ordered Cd0.75Zn0.25S0.5Se0.5 in Pm (under uniaxial strain of +0.75% in the [010] direction) was studied in Stillinger-Weber (force field), where its energy difference ΔE with respect to the unstrained lattice equals 0.407 meV/atom and its uniaxial tensile stress (negative in compression) equals 0.693 GPa.